DFT results

According to HSE06+D3, a two-dimensional (2D) nanosheet of rhombohedral ordered Hf$_{0.75}$Ti$_{0.25}$S$_2$ (R$\bar{3}$m) (1L) has an ionization energy of 6.83 eV.